PBEsol on rescaled r2SCAN geometries (VASP) gives Ga_Ag at the (111) CTB in Ag (space group Fm$\bar{3}$m) (relative to its site in the bulk) (remark: not checked against measurements) a site energy at 0.0 Å from the fault center (hexagonal stacking) of -0.026 eV and an E$_{seg}$ (cubic stacking, 2.4 Å from the fault midplane) of -0.008 eV.